Simulation summary

r²SCAN on an unrelaxed geometry taken from a crystal run on gaseous Pd(C7H5O2)2 (C7H5O2 has SMILES O=c1cccccc1[O-]), corresponding to the crystal of space group P21/c with a primitive cell of 4 formula units finished: energy of the S = 1 state relative to the S = 0 state = 191 kJ/mol